Simulation summary

Ni2Ge (No. 194) was studied in r2SCAN, where its density ρ equals 9.14 g/cm3, its cohesive energy per atom equals 4.62 eV/atom and its density of states at the Fermi level equals 0.602 per eV per atom. Within r2SCAN, Ti2TaMn3Ge3 (No. 38) is found to have a density ρ of 7.99 g/cm3, a formation energy with respect to competing phases of -10 meV atom⁻¹, a cohesive energy per atom of 4.80 eV/atom and a density of states at the Fermi level of 0.29 per eV per atom. Within r2SCAN+U, TiNb2O5 (No. 2) is found to have a density ρ of 5.41 g/cm3 and a formation energy with respect to competing phases of 34 meV atom⁻¹. Within r2SCAN+U, Ni10Si3O16 (No. 166) is found to have a density ρ of 5.65 g/cm3. Ti15CrAl16 (No. 123) was studied in r2SCAN, where its density ρ equals 3.89 g/cm3, its cohesive energy per atom equals 4.52 eV/atom and its density of states at the Fermi level equals 0.581 per eV per atom. Co2Zn3 (No. 213) was studied in r2SCAN, where its density ρ equals 8.40 g/cm3, its formation energy with respect to competing phases equals -23 meV atom⁻¹, its cohesive energy per atom equals 2.84 eV/atom and its density of states at the Fermi level equals 0.46 per eV per atom. BaGe2NbN5 (No. 160) was studied in r2SCAN, where its density ρ equals 6.07 g/cm3, its formation energy with respect to competing phases equals 35 meV atom⁻¹ and its cohesive energy per atom equals 5.14 eV/atom. TiRu3B2 (P-62m) was studied in r2SCAN, where its density ρ equals 9.13 g/cm3, its formation energy with respect to competing phases equals 84 meV atom⁻¹, its cohesive energy per atom equals 6.47 eV/atom and its density of states at the Fermi level equals 0.59 per eV per atom. V3In2Sn5 (No. 26) (ISPIN = 1) was studied in r2SCAN, where its density ρ equals 7.63 g/cm3, its cohesive energy per atom equals 3.49 eV/atom and its density of states at the Fermi level equals 0.599 per eV per atom. Within r2SCAN, FeIn4Si5 (No. 156) is found to have a density ρ of 5.17 g/cm3, a cohesive energy per atom of 3.79 eV/atom and a density of states at the Fermi level of 0.23 per eV per atom. Hf2O3Se (No. 11) was studied in r2SCAN+rVV10, where its density ρ equals 9.41 g/cm3, its formation energy with respect to competing phases equals 71 meV atom⁻¹ and its cohesive energy per atom equals 7.32 eV/atom. Experiment gives MgO (periclase, Fm-3m) a density of 3.56 g/cm³ (listed as specific gravity). Within r2SCAN+U, B4 MgO is found to have a density ρ of 2.84 g/cm3. FeMo4S8 (No. 156) was studied in PBEsol, where its density ρ equals 5.30 g/cm3, its formation energy with respect to competing phases equals 51 meV atom⁻¹ and its density of states at the Fermi level equals 0.05 per eV per atom. Within r2SCAN, CaSiAs2S6 (No. 4) is found to have a density ρ of 2.70 g/cm3, a formation energy with respect to competing phases of 59 meV atom⁻¹ and a cohesive energy per atom of 3.78 eV/atom. Bi2PdHfSe6 (No. 123) was studied in r2SCAN+rVV10, where its density ρ equals 7.45 g/cm3, its formation energy with respect to competing phases equals 329 meV atom⁻¹, its cohesive energy per atom equals 3.67 eV/atom and its density of states at the Fermi level equals 0.15 per eV per atom. Ti3Mo4C5 (No. 166) was studied in r2SCAN, where its density ρ equals 7.25 g/cm3, its cohesive energy per atom equals 6.82 eV/atom and its density of states at the Fermi level equals 0.333 per eV per atom. Within r2SCAN, CaCuSnS2 (Pm) is found to have a density ρ of 4.37 g/cm3, a formation energy with respect to competing phases of 43 meV atom⁻¹, a cohesive energy per atom of 4.17 eV/atom and a density of states at the Fermi level of 0.08 per eV per atom. Within r2SCAN, V4SiS8 (No. 216) is found to have a density ρ of 3.53 g/cm3, a formation energy with respect to competing phases of 32 meV atom⁻¹ and a cohesive energy per atom of 4.71 eV/atom. In experiments on Mg3As2 (cubic, Ia-3), the density is 3.148 g/cm³ (298 K). Within r2SCAN, Mg3As2 (No. 137) is found to have a density ρ of 3.10 g/cm3 and a cohesive energy per atom of 2.92 eV/atom. In the lab, Cr2GeC (211 MAX phase, P63/mmc) shows a density of 6.9 g/cm³. Cr2GeC (No. 194) was studied in PBEsol, where its density ρ equals 7.21 g/cm3, its formation energy with respect to competing phases equals 0 meV atom⁻¹ and its density of states at the Fermi level equals 0.80 per eV per atom. Within r2SCAN, YCoIn2 (No. 51) is found to have a density ρ of 7.29 g/cm3, a formation energy with respect to competing phases of 82 meV atom⁻¹, a cohesive energy per atom of 3.77 eV/atom and a density of states at the Fermi level of 0.54 per eV per atom. Within r2SCAN, BaLa2Ga2As4 (No. 14) is found to have a density ρ of 5.64 g/cm3, a formation energy with respect to competing phases of 42 meV atom⁻¹ and a cohesive energy per atom of 4.23 eV/atom. Within r2SCAN+rVV10, NbMoMn3P5 (No. 26) (ISPIN = 1) is found to have a density ρ of 6.57 g/cm3, a cohesive energy per atom of 4.67 eV/atom and a density of states at the Fermi level of 0.585 per eV per atom. Within r2SCAN, Sc2Ge5 (No. 12) is found to have a density ρ of 5.21 g/cm3, a formation energy with respect to competing phases of 86 meV atom⁻¹, a cohesive energy per atom of 4.35 eV/atom and a density of states at the Fermi level of 0.25 per eV per atom. MoTe (No. 176) was studied in r2SCAN+rVV10, where its density ρ equals 6.83 g/cm3, its formation energy with respect to competing phases equals 14 meV atom⁻¹, its cohesive energy per atom equals 4.49 eV/atom and its density of states at the Fermi level equals 0.43 per eV per atom. CoPd5Si3 (Amm2) was studied in PBEsol, where its density ρ equals 9.32 g/cm3, its formation energy with respect to competing phases equals 37 meV atom⁻¹ and its density of states at the Fermi level equals 0.44 per eV per atom. Ba3RuO6 (No. 14) was studied in r2SCAN, where its density ρ equals 6.06 g/cm3, its formation energy with respect to competing phases equals 57 meV atom⁻¹ and its cohesive energy per atom equals 5.21 eV/atom. Co5AsO8 (No. 12) was studied in r2SCAN+U, where its density ρ equals 5.60 g/cm3 and its formation energy with respect to competing phases equals 31 meV atom⁻¹. ZrWSe4 (P312) was studied in r2SCAN+rVV10, where its density ρ equals 6.80 g/cm3, its formation energy with respect to competing phases equals 14 meV atom⁻¹ and its cohesive energy per atom equals 5.28 eV/atom. Cu2Co5O8 (No. 10) was studied in r2SCAN+U, where its density ρ equals 5.84 g/cm3 and its formation energy with respect to competing phases equals 129 meV atom⁻¹. CoSn2O2F3 (No. 14) was studied in r2SCAN+U+rVV10, where its density ρ equals 5.52 g/cm3. Bi2Ni2S5 (P42/m) was studied in r2SCAN+rVV10, where its density ρ equals 6.13 g/cm3, its formation energy with respect to competing phases equals 120 meV atom⁻¹ and its cohesive energy per atom equals 3.72 eV/atom.